Computed values

## Cu2CdSiTe4 in Ama2
mBJ results
remark: doubtful
me*: 0.51 m₀

## Hf2SnSiO8 in P2/m
TPSS results
me*: 0.45 m₀

## Hf₂SrBaO₆ in R3m, #160
LDA results
me*: 0.46 m₀

## NbCsO₃ in R3m, #160
GGA-PBEsol results
me*: 1.71 m₀

## Zn₅Cd₃S₄Se₄ in P3m1, #156, P = 6 GPa
r²SCAN results
me*: 0.17 m₀

## Al₄In₂As₅Sb in P3m1, #156, under biaxial strain of +1% in the (0001) plane, other dimensions fixed
r²SCAN results
me*: 0.10 m₀

## SnCl₂O₃S₂ in P3₁21, #152
TM results
me*: 1.04 m₀

## C₁₂H₈O₄S₄ in C222₁, #20, (001) plane strained biaxially by -2.4%
r²SCAN+D3(BJ) results
me*: 1.59 m₀

## NbF₅ in P4/n, #85, P = 1.5 GPa
EV93 results
me*: 3.39 m₀

## Ca₃OTe₂ in P3̄m1, #164
MVS results
me*: 0.41 m₀

## rhombohedral SnCdO₃, under uniaxial strain of +2.4% in the [11̄00] direction
r²SCAN results
me*: 0.20 m₀

## Ag2InF5 in Cmcm, -1% biaxial strain in the (010) plane
r²SCAN results
me*: 0.51 m₀

## ordered W₀.₇₅Mo₀.₂₅S₂ in Imm2, #44, P = 2 GPa
rev-vdW-DF2 results
remark: doubtful
me*: 0.53 m₀

## NaLiSO₄ in I4̄, #82
TASK results
me*: 0.67 m₀

## BeAs₂ in C2/c, #15
r²SCAN results
me*: 0.23 m₀

## C₄H₃Cl₂NS in P2₁/c, #14
LDA results
me*: 1.78 m₀

## GaBP₂ in R3m, #160
GGA-PBEsol results
remark: doubtful: the gap is so narrow that the bands may be inverted
me*: 0.36 m₀

## Ge7S5SeTe in R3m
GGA-PBEsol results
remark: doubtful: it relaxed to a cell whose proportions differ from the given one's by over 8%
me*: 0.13 m₀

## Al6Se5S in P3m1, -3% biaxial strain in the (0001) plane
HSE06+D3 results
remark: doubtful
me*: 0.54 m₀

## TaCs₃Se₄ in I4̄2m, #121
optB88-vdW results
remark: doubtful
me*: 0.75 m₀

## Pb₃Mg₂S₃Se₂ in R3̄m, #166
r²SCAN+SOC results
me*: 0.33 m₀

## YCsCl₂Br₂ in R3m, #160
GGA-PBEsol results
remark: doubtful
me*: 1.69 m₀

## chalcopyrite AlCuS₂, shear strain of +6.75% between the [100] and [001] directions
r²SCAN results
remark: doubtful
me*: 0.53 m₀
expt.: unstrained AlCuS2 (I-42d): electron mass = 0.12 m_e (single crystal, exciton reflectivity analysis)

## Al₅InP₂As₄ in P3m1, #156, under biaxial strain of -1.5% in the (0001) plane, other dimensions fixed
r²SCAN results
me*: 0.33 m₀